Calculated properties

1. Nb<sub>2</sub>CaSr<sub>3</sub>O<sub>9</sub> (space group P2<sub>1</sub>/c, #14): r2SCAN C<sub>44</sub> 73.9 GPa, C<sub>55</sub> 70.6 GPa, C<sub>66</sub> 75.1 GPa, C<sub>15</sub> 3.4 GPa, C<sub>25</sub> 10.7 GPa, C<sub>35</sub> 0.9 GPa
2. ZnCu<sub>2</sub>O<sub>4</sub> (space group I4<sub>1</sub>/a, #88): r2SCAN C<sub>16</sub> 12.5 GPa
3. MgCa<sub>2</sub>Ba<sub>8</sub> (space group C2/m, #12): r2SCAN C<sub>44</sub> 8.0 GPa, C<sub>55</sub> 6.6 GPa, C<sub>66</sub> 5.2 GPa, C<sub>15</sub> -1.9 GPa, C<sub>25</sub> -2.0 GPa, C<sub>35</sub> 3.7 GPa
4. RhPtO<sub>4</sub> (space group P2/m, #10): r2SCAN C<sub>46</sub> -15.1 GPa
5. Ir<sub>4</sub>Y<sub>2</sub>GeSi<sub>3</sub> (space group P-4m2, #115): r2SCAN C<sub>11</sub> 272 GPa, C<sub>12</sub> 148 GPa, C<sub>13</sub> 146 GPa, C<sub>33</sub> 286 GPa, C<sub>44</sub> 71.2 GPa, C<sub>66</sub> 74.9 GPa
6. Bi<sub>2</sub>SnSr<sub>2</sub> (space group Immm, #71): r²SCAN+rVV10 C<sub>44</sub> 13.9 GPa, C<sub>55</sub> 25.7 GPa, C<sub>66</sub> 28.3 GPa
7. Pd<sub>2</sub>O<sub>2</sub>F<sub>3</sub> (space group C2/c, #15): r2SCAN C<sub>44</sub> 85.3 GPa, C<sub>55</sub> 31.1 GPa, C<sub>66</sub> 44.6 GPa, C<sub>15</sub> 10.8 GPa, C<sub>25</sub> -1.8 GPa, C<sub>35</sub> -9.7 GPa
8. Rh<sub>3</sub>TbB<sub>2</sub> (space group P6/mmm, #191): r2SCAN C<sub>11</sub> 404 GPa, C<sub>12</sub> 116 GPa, C<sub>13</sub> 171 GPa, C<sub>33</sub> 317 GPa, C<sub>44</sub> 108 GPa
9. FeVO<sub>4</sub>·H<sub>2</sub>O (space group P-1, #2): r²SCAN+U C<sub>24</sub> 1.7 GPa, C<sub>25</sub> -2.7 GPa, C<sub>26</sub> 21.0 GPa, C<sub>34</sub> -11.1 GPa, C<sub>35</sub> -13.7 GPa, C<sub>36</sub> 3.1 GPa
10. IrMgLa<sub>3</sub> (space group P-1, #2): r2SCAN C<sub>44</sub> 13.5 GPa, C<sub>55</sub> 11.6 GPa, C<sub>66</sub> 11.0 GPa, C<sub>14</sub> 1.6 GPa, C<sub>15</sub> -1.4 GPa, C<sub>16</sub> 0.9 GPa
11. AgTaO<sub>7</sub>Se<sub>2</sub> (space group Cmcm, #63): r²SCAN+rVV10 C<sub>11</sub> 63.5 GPa, C<sub>12</sub> 36.5 GPa, C<sub>13</sub> 22.8 GPa, C<sub>22</sub> 64.5 GPa, C<sub>23</sub> 23.6 GPa, C<sub>33</sub> 232 GPa
12. AuYBa (space group P4/nmm, #129): r2SCAN C<sub>11</sub> 51.2 GPa, C<sub>12</sub> 25.4 GPa, C<sub>13</sub> 27.3 GPa, C<sub>33</sub> 56.2 GPa, C<sub>44</sub> 5.9 GPa, C<sub>66</sub> 12.6 GPa
13. Cu<sub>3</sub>PtY<sub>3</sub> (space group Imm2, #44): r2SCAN C<sub>44</sub> 14.4 GPa, C<sub>55</sub> 16.0 GPa, C<sub>66</sub> 24.9 GPa
14. Mg<sub>2</sub>Sr<sub>3</sub>P<sub>4</sub> (space group C2/m, #12): r2SCAN C<sub>46</sub> 3.5 GPa
15. monoclinic Mo<sub>5</sub>UO<sub>16</sub>: r²SCAN+U C<sub>46</sub> 0.4 GPa
16. KAlH4P4O14 (space group P-1): r²SCAN+rVV10 C<sub>11</sub> 88.6 GPa, C<sub>12</sub> 22.8 GPa, C<sub>13</sub> 28.6 GPa, C<sub>22</sub> 87.5 GPa, C<sub>23</sub> 35.2 GPa, C<sub>33</sub> 82.3 GPa
17. Mn<sub>5</sub>SnP<sub>6</sub>O<sub>24</sub> (space group P1, #1): r²SCAN+U C<sub>24</sub> -2.2 GPa, C<sub>25</sub> 1.9 GPa, C<sub>26</sub> -0.3 GPa, C<sub>34</sub> 16.4 GPa, C<sub>35</sub> 0.4 GPa, C<sub>36</sub> -2.2 GPa
18. ZrGeSeS<sub>3</sub> (space group Cmc2<sub>1</sub>, #36): r²SCAN+rVV10 C<sub>44</sub> 10.9 GPa, C<sub>55</sub> 29.7 GPa, C<sub>66</sub> 17.2 GPa
19. CuRbSe4Sm2 (space group Cmcm, #63): r²SCAN+rVV10 C<sub>44</sub> 20.1 GPa, C<sub>55</sub> 26.6 GPa, C<sub>66</sub> 40.8 GPa
20. V<sub>2</sub>LaCaO<sub>6</sub> (space group Pm, #6): r²SCAN+U C<sub>11</sub> 307 GPa, C<sub>12</sub> 123 GPa, C<sub>13</sub> 141 GPa, C<sub>22</sub> 321 GPa, C<sub>23</sub> 114 GPa, C<sub>33</sub> 292 GPa
21. Ba2CaPt4Zn3 (space group P-4m2): r2SCAN C<sub>11</sub> 94.8 GPa, C<sub>12</sub> 39.5 GPa, C<sub>13</sub> 67.7 GPa, C<sub>33</sub> 107 GPa, C<sub>44</sub> 21.2 GPa, C<sub>66</sub> 6.2 GPa
22. LaBiO4 (space group P21/c): r2SCAN C<sub>44</sub> 73.3 GPa, C<sub>55</sub> 40.8 GPa, C<sub>66</sub> 42.3 GPa, C<sub>15</sub> 10.7 GPa, C<sub>25</sub> 10.1 GPa, C<sub>35</sub> -1.5 GPa
23. alpha-bismuth(I) iodide (space group C2/m, #12): r²SCAN+rVV10 C<sub>11</sub> 20.2 GPa, C<sub>12</sub> 15.5 GPa, C<sub>13</sub> 7.1 GPa, C<sub>22</sub> 47.7 GPa, C<sub>23</sub> 4.3 GPa, C<sub>33</sub> 29.0 GPa
24. LaCu4As2 (space group P42/mnm): r2SCAN C<sub>11</sub> 128 GPa, C<sub>12</sub> 111 GPa, C<sub>13</sub> 70.7 GPa, C<sub>33</sub> 179 GPa, C<sub>44</sub> 34.2 GPa, C<sub>66</sub> 55.8 GPa